r²SCAN+rVV10 gives the band of the O-H stretch of weakly hydrogen-bonded OH bonded to Si (one mode per cell) at the reacting site after the step O-HfCl3* + H2Se → O-HfCl2(SeH)* + HCl (earlier: HfCl4 binds at O-H and loses Cl as HCl) on OH-terminated α-cristobalite SiO2(101) with 4.9 single Si-OH groups per nm² (cell covering 1.6 square nanometres) (remark: such values missed their lab check in r2SCAN+rVV10; the product may have lower forms) a harmonic vibrational wavenumber ν̃ of 3404 cm⁻¹ and a harmonic wavenumber after deuteration (H → D) of 2482 cm⁻¹.
r²SCAN+rVV10 predicts that a gain peak (mostly the O-H stretch of hydrogen-bonded OH bonded to Si) in the infrared difference spectrum (after less before, reacting groups only, field normal to the surface, 20 cm-1 line width) of the step O-Si(SiCl3)Cl2* + H2O → O-Si(SiCl3)Cl(OH)* + HCl (earlier: Si2Cl6 binds at O-H and loses Cl as HCl; SiCl3 = trichlorosilyl) on amorphous InGaZnO4 surface model (OH coverage = 6.9 nm⁻²) (cell covering 1.2 square nanometres) (remark: such values missed their lab check in r2SCAN+rVV10; one small patch, and a learned potential made the glass; the product may have lower forms) has a harmonic vibrational wavenumber ν̃ of 3100 cm⁻¹.
DFT (PBEsol) predicts that the band of the rock of CH3 bonded to In (the lower in wavenumber of 2 such; 3 modes per cell) at the reacting site after the step InMe3 → InMe2* + Me* on pristine Ru(0001) (cell covering 1.0 square nanometres) (remark: such values missed their lab check in r2SCAN+rVV10; the product may have lower forms) has an intensity-weighted band center in the harmonic approximation of 638 cm⁻¹.
RPBE at r²SCAN's lattice predicts that the vacancy–P complex (v_N–P_N) in hexagonal gallium nitride (charge +3, Cs symmetry, local vibrational mode: the 2nd highest of 3, in a phonon gap) (remark: its lab check passed, but had no case like this) has an ω_harm of 420 cm⁻¹.
r²SCAN+rVV10 predicts that the band of the symmetric Ga-Cl stretch of Cl bonded to Ga (mixed with the Si-Ga stretch of Ga bonded to two Cl and Si; motion of the slab's own bonds; one mode per cell) at the reacting site after the step GaCl3(g) → GaCl2* + Cl* (at two bonded surface atoms (bare Si and bare Si)) on otherwise H-saturated Si(110) surface (cell covering 1.3 square nanometres) (remark: the product may have lower forms; less sure, as it couples to atoms that were held) has a harmonic vibrational wavenumber ν̃ of 430 cm⁻¹ and a harmonic wavenumber after deuteration (H → D) of 430 cm⁻¹.
DFT (PBEsol) predicts that the band of the bend of CH bonded to two C and three Mo (mixed with the C-C stretch of C bonded to three C and Mo; the 4th highest in wavenumber of 4 such; one mode per cell) at the reacting site after the step Pt(MeCp)Me3 → Pt(MeCp)Me2* + Me* on bare Mo(110) (1.1 nm² cell) (remark: such values missed their lab check in r2SCAN+rVV10; other bonds also changed, which the equation doesn't show; the product may have lower forms) has a harmonic vibrational wavenumber ν̃ of 898 cm⁻¹.
rev-vdW-DF2 gives the band of the Hf-O stretch of O bonded to Hf and three Zr (mixed with the Zr-O stretch of O bonded to Hf and three Zr; Zr-O stretch of O bonded to Hf and Zr; one mode per cell) at the reacting site before the step O-HfCl3* + H2O → O-HfCl2(OH)* + HCl (earlier: HfCl4 binds at O-H and loses Cl as HCl) on hydroxylated m-ZrO2(-111) with 4.5 bridging OH/nm² (cell covering 1.3 square nanometres) (remark: such values missed their lab check in r2SCAN+rVV10; less sure, as it couples to atoms that were held) a harmonic vibrational wavenumber ν̃ of 514 cm⁻¹.
PBEsol at r²SCAN's lattice gives the O–Si complex (O_i–Si_Hf) in ferroelectric orthorhombic hafnium oxide (charge +1, C1 symmetry, local vibrational mode: the only one, mainly a stretch of O-O) (remark: its lab check passed, but had no case like this) an ω_harm of 1058 cm⁻¹.
rev-vdW-DF2 predicts that the band of the twist of NH2 bonded to Al and Hf (mixed with the bend of NH bonded to three Al; one mode per cell) at the reacting site after the step N-H* + N-Hf(NH2)3* → (N)2Hf(NH2)2* + NH3 (earlier: HfCl4 binds at N-H and loses Cl as HCl, then NH3 replaces the grafted group's Cl with NH2, releasing HCl (three times)) on AlN(10-10) fully covered with Al–NH2 and N–H groups (one adsorbate per top-layer Al or N) (cell covering 0.9 square nanometres) (remark: the product may have lower forms) has a harmonic vibrational wavenumber ν̃ of 975 cm⁻¹.
r²SCAN+rVV10 gives the band of the symmetric N-C stretch of CH3 bonded to N (one mode per cell) at the reacting site before the step NMe2* + H* → HNMe2 (earlier: HNMe2 dissociates at a bond to H) on pristine Ir(111) (cell covering 1.0 square nanometres) (remark: such values missed their lab check in r2SCAN+rVV10) a harmonic vibrational wavenumber ν̃ of 918 cm⁻¹ and a harmonic wavenumber after deuteration (H → D) of 799 cm⁻¹.
DFT (PBEsol) predicts that the band of the Mo-N stretch of N bonded to Mo and Si (mixed with the twist of NH2 bonded to two Si; Si-N stretch of N bonded to Mo and Si; one mode per cell) at the reacting site after the step N-MoF5* + N2H4 → N-MoF4(NHNH2)* + HF (earlier: MoF6 binds at N-H and loses F as HF; one surface proton had also moved) on β-Si3N4(0001) with 6.0 NH2 and 6.0 NH per nm² (1.5 nm² cell) (remark: such values missed their lab check in r2SCAN+rVV10; the product may have lower forms) has a harmonic vibrational wavenumber ν̃ of 1066 cm⁻¹.
r2SCAN meta-GGA gives the O–C complex (O_C–C_Si) in β-silicon carbide (3C polytype, charge +1, C3v symmetry, local vibrational mode: the 2nd highest of 2, mostly of atoms other than the defect's C and O, 2-fold degenerate, in a phonon gap) (remark: its lab check passed, but had no case like this) an ω_harm of 706 cm⁻¹.
r2SCAN meta-GGA gives the H–Ga complex (H_i–Ga_Al) in theta-alumina (charge -1, C1 symmetry, local vibrational mode: the 3rd highest of 3, a bend or wag of H across its bonds to Al and Al) an ω_harm of 1243 cm⁻¹.
RPBE at r²SCAN's lattice predicts that the C–Ge complex (C_i–Ge_C) in cubic diamond (carbon) (charge -1, Cs symmetry, local vibrational mode: the highest of 5 found about its light atoms, mainly a stretch of C-C) (remark: the defect has a further local mode, which wasn't calculated) has an ω_harm of 1828 cm⁻¹.
rev-vdW-DF2 predicts that the band of the S-H stretch of weakly hydrogen-bonded SH bonded to Si and Zn (one mode per cell) at the reacting site after the step S-H* + SiMe3(NMe2) → S-SiMe3* + HNMe2 on zinc-blende ZnS(110), with one H2S for each top Zn, a third of them split into SH and H (1.2 nm² cell) (remark: the product may have lower forms) has a harmonic vibrational wavenumber ν̃ of 2477 cm⁻¹.